Calculated properties

crystal & space group & method & remark & result & expt. \\
\hline
Zr2Fe & I4/mcm & the RPA on formation and cohesion (on r2SCAN's orbitals) & from hcp Zr & ΔEf^RPA -0.04 eV per atom & - \\
alpha-ThSi2-type lanthanum disilicide & I4_1/amd & the RPA on formation and cohesion (on r2SCAN's orbitals) & - & ΔEf^RPA -0.61 eV per atom & formation enthalpy -183 kJ/mol, or -0.633 eV/atom (298 K) \\
titanium nitride & - & the RPA on formation and cohesion (on r2SCAN's orbitals) & from hcp Ti & ΔEf^RPA -1.76 eV per atom & formation enthalpy -1.752 eV/atom (fcc) \\
AlTi4N3 & P63/mmc & the RPA on formation and cohesion (on r2SCAN's orbitals) & from hcp Ti & ΔEf^RPA -1.50 eV per atom & - \\
TaHfC2 & R-3m & the RPA on formation and cohesion (on r2SCAN's orbitals) & - & ΔEf^RPA -0.94 eV per atom; RPA cohesive energy 8.10 eV per atom & - \\
NaBaHg6 & P-6m2 & the RPA on formation and cohesion (on r2SCAN's orbitals) & - & ΔEf^RPA -0.36 eV per atom; RPA cohesive energy 1.01 eV per atom & - \\
NbTi2B4 & Imm2 & the RPA on formation and cohesion (on r2SCAN's orbitals) & from hcp Ti & ΔEf^RPA -0.93 eV per atom & - \\
Hf3Y5N8 & R-3m & the RPA on formation and cohesion (on r2SCAN's orbitals) & - & ΔEf^RPA -1.89 eV per atom; RPA cohesive energy 6.80 eV per atom & - \\